Simulation summary

bilayer of α-In2Se3-type In2Te3 (fourfold side down) midway between AbBcA BaAcB and AbBcA CbBaC stacking, stacking written from the bottom layer up, anion sites capitalized
functional: DFT-LDA
remark: not checked against measurements; rough, as the gap is nearly or fully closed; a layer's own planes slip at some shifts, so it may keep its form only by symmetry
relative stacking energy, referenced to AbBcA BaAcB: 28.32 meV per unit cell
vdW gap d_vdW (atomic plane to atomic plane): 3.156 Å
electrostatic potential jump from the vacuum below to the vacuum above: -1458.4 mV

Ga/F co-doped BaZrO3 perovskite (1 Ga replacing Zr and 1 F replacing O per 8 f.u.), zero-stress geometry in P1, lowest-energy atomic arrangement found, axes chosen so that a_pc ≤ b_pc ≤ c_pc
functional: DFT-LDA
remark: the same calculation in PBEsol on the r2SCAN+rVV10 structure missed its lab check; its symmetry isn't settled
electronic contribution to the permittivity along a: 4.82
optical dielectric constant along the b axis: 4.82
high-frequency relative permittivity parallel to the c axis: 4.78

the aqueous oxidation of the Ga-As bond of Ga(OH)2(H2O)-AsH2 (a cluster model of GaAs) by H2O2 with H3O⁺, 3 further explicit waters, etchant at 1 mol/L, its parts already together, multistep oxidation
functional: ωB97M-V/C-PCM//B3LYP-D4
remark: this method missed its lab check; includes the metal's uptake of water; the metal may hold too few waters
first transition-state free energy with respect to infinitely separated reactants (gallium–oxygen bond formation and hydrogen transfer, 25 °C): -8.3 kJ mol⁻¹
relative Gibbs energy ΔG of the intermediate (bond uncleaved, incoming non-water group bound to the metal, 25 °C, separated reactants as zero): -51.2 kJ mol⁻¹

beta-N4Si3, pair made of a substitutional C impurity at the Si site and a missing N atom, on N bonded to 3 Si at 1.74 Å on average, magnetization 1 μB per cell at charge 0 and 0 μB per cell at charge -1, not the lowest-energy form at charge 0
functional: DD-r2SCAN
(-1/0) acceptor level above the valence band: 4.22 eV
(-1/0) acceptor level below the conduction band: 2.73 eV